Calculated properties

- Si, carbon–tellurium defect pair (CSi–TeSi), defect charge +1, point group C3v: HSE06 at r2SCAN's lattice mean distance from C to 3 Si neighbours (for the defect's C, 64-site cell, one k-point) 1.926 Å